Computed values

formula & space group & functional & in-plane (ab) electron effective mass [m₀] & electron mass parallel to the c-axis [m₀] \\
\hline
rubidium sodium gold phosphide (RbNa2Au3P2) & No. 166 & DFT-r2SCAN & 0.20 & 0.56 \\